Computed values

formula & space group & case & functional & remark & E$_f$ [eV] \\
\hline
SiC$_4$ & R3m & neutral $\mathrm{V_{C}}$ (site 7 of 8), 40-atom cell, Si-rich & rSCAN & doubtful: it includes the strain energy of another functional's geometry & 2.6 \\
Hf3TiO8 & I-42m & neutral O interstitial, 24-atom cell, from the pure elements & MACE-MPA-0+D3(BJ) (machine-learned potential) & - & 2.0 \\
yttrium scandium indium nitride (YSc$_5$In$_2$N$_8$) & R3m & neutral $\mathrm{Cu_{i}}$, 48-atom cell, from the pure elements & GGA-PBE & - & 4.4 \\
Ti2CoNiSi8 & Cmmm & neutral Si interstitial, 24-atom cell, from the pure elements & GGA-PBE & - & 0.0 \\